Calculated properties

crystal  space group  system  expt.  functional  result
rock-salt ScN  Fm$\bar{3}$m  C substitutional on N, 1/16 substitution  -  PBE  a 4.529 Å; mean dopant–neighbour distance over the 6 closest atoms 2.278 Å; relative variation of the volume per atom 0.730 %
SiO2  P21  -  SiO2 (hexagonal quartz-like): density 2.65 g/cm³  r²SCAN  a 4.943 Å; b-axis length 8.208 Å; cell length c 5.064 Å; volumetric mass density 2.225 g/cm^3; average nearest-neighbor distance 1.607 Å; ∠(a, c) of the conventional cell 119.2 deg